crystal; symmetry; functional; result
Sc2CrSbO8; Cmmm; r2SCAN+U; "hydrostatic pressure coefficient of the energy gap 11.3 meV/GPa; theoretical band gap volume deformation potential -2.23 eV; theoretical slope of the minimum direct gap vs. ln(V/V0) -2.13 eV; d(log moment)/d(log volume) 1.52; B 197 GPa"
TiV4Mn; C2/m; r2SCAN; "nearest-neighbour V–V distance 2.49 Å; nearest-neighbour V–Mn distance 2.55 Å; nearest-neighbour Ti–V distance 2.65 Å"